α-quartz silicon dioxide in P3221, complex of H at an interstitial site and a native O interstitial, net spin 0 μB at charge +1 and 1 μB at charge 0, in a metastable form at charge 0
functional: HISS
remark: a lower electronic state was found; such values missed their lab check
vertical photoluminescence energy for electron capture at charge +1: 0.31 eV
optical ionization energy (vertical) for hole detrapping from charge +1: 8.66 eV

beta-Si3N4 in P63/m, O on N's site, on the N site with 3 Si neighbours at a mean 1.73 Å, net spin 1 μB at charge 0 and 0 μB at charge -1
functional: HISS
remark: one charge is never the lowest (negative U); such values missed their lab check
vertical photoluminescence energy for electron capture at charge 0: 0.82 eV
vertical excitation energy from the defect level to the CBM, initial charge state -1: 3.52 eV
photon energy of vertical emission on hole capture at charge -1, if radiative: 3.11 eV
optical ionization energy (vertical) for hole detrapping from charge 0: 5.80 eV

monoclinic hafnium dioxide, Hg incorporated on the Hf sublattice, net spin 0 μB at charge +2 and 1 μB at charge +1
functional: DD-r2SCAN
remark: such values missed their lab check
vertical photoluminescence energy for electron capture at charge +2: 4.09 eV
vertical excitation energy from the defect level to the CBM, initial charge state +1: 6.43 eV

4H-silicon carbide, In incorporated on the Si sublattice, on the hexagonal site of Si, net spin 1 μB at charge 0 and 0 μB at charge -1
functional: HSE
remark: such energies were too low in their lab check
vertical photoluminescence energy for electron capture at charge 0: 2.44 eV
vertical excitation energy from the defect level to the CBM, initial charge state -1: 2.98 eV
photon energy of vertical emission on hole capture at charge -1, if radiative: 0.16 eV
optical ionization energy (vertical) for hole detrapping from charge 0: 0.70 eV

diamond cubic Si in Fd-3m, Ag on Si's site, net spin 2 μB at charge +1 and 1 μB at charge 0
functional: HSE
remark: the spin is unsure; such energies were too low in their lab check
vertical photoluminescence energy for electron capture at charge +1: 0.76 eV
vertical excitation energy from the defect level to the CBM, initial charge state 0: 0.94 eV
photon energy of vertical emission on hole capture at charge 0, if radiative: 0.20 eV
optical ionization energy (vertical) for hole detrapping from charge +1: 0.37 eV

HfSiO4 in I41/amd, vacancy of Hf, net spin 0 μB at charge 0 and 1 μB at charge -1
functional: DD-r2SCAN
remark: a lower electronic state was found; one charge is never the lowest (negative U); such values missed their lab check
vertical photoluminescence energy for electron capture at charge 0: 1.06 eV
optical ionization energy (vertical) for hole detrapping from charge 0: 7.53 eV

α-Al2O3 in R-3c, P on O's site, net spin 1 μB at charge 0 and 0 μB at charge -1
functional: HISS
remark: such values missed their lab check
vertical photoluminescence energy for electron capture at charge 0: 3.14 eV
vertical excitation energy from the defect level to the CBM, initial charge state -1: 5.63 eV
photon energy of vertical emission on hole capture at charge -1, if radiative: 3.82 eV
optical ionization energy (vertical) for hole detrapping from charge 0: 6.31 eV

β-gallia in C2/m, O vacancy defect, on the O site with 3 Ga neighbours at a mean 1.87 Å, net spin 1 μB at charge +1 and 0 μB at charge 0, in a metastable form at charge +1
functional: HSE
remark: one charge is never the lowest (negative U); the host also self-traps holes; such energies were too low in their lab check
photon energy of vertical emission on hole capture at charge 0, if radiative: 0.75 eV
optical ionization energy (vertical) for hole detrapping from charge +1: 3.40 eV

c-indium sesquioxide, Be incorporated on the In sublattice, on the In site with 6 O neighbours at a mean 2.19 Å, net spin 2 μB at charge +1 and 1 μB at charge 0
functional: HISS
remark: the same atoms are lower as another defect; the host also self-traps holes; such values missed their lab check
photon energy of vertical emission on hole capture at charge 0, if radiative: 0.16 eV
optical ionization energy (vertical) for hole detrapping from charge +1: 2.68 eV

monoclinic ZrO2 in P21/c, Rh on Zr's site, net spin 2 μB at charge +1 and 1 μB at charge 0
functional: DD-r2SCAN
remark: the host also self-traps holes; such values missed their lab check
photon energy of vertical emission on hole capture at charge 0, if radiative: 0.56 eV
optical ionization energy (vertical) for hole detrapping from charge +1: 2.26 eV

2H-aluminum nitride, complex of Be incorporated on the Al sublattice and an Al vacancy defect, net spin 2 μB at charge +2 and 1 μB at charge +1
functional: r²SCAN
remark: the same atoms are lower as another defect; such energies were too low in their lab check
vertical photoluminescence energy for electron capture at charge +2: 4.08 eV
optical ionization energy (vertical) for hole detrapping from charge +2: 0.82 eV

wurtzite gallium(III) nitride in P63mc, Mo at an interstitial site, net spin 2 μB at charge +2 and 1 μB at charge +1
functional: HISS
remark: such values missed their lab check
vertical photoluminescence energy for electron capture at charge +2: 0.48 eV
vertical excitation energy from the defect level to the CBM, initial charge state +1: 1.93 eV
photon energy of vertical emission on hole capture at charge +1, if radiative: 2.13 eV
optical ionization energy (vertical) for hole detrapping from charge +2: 3.58 eV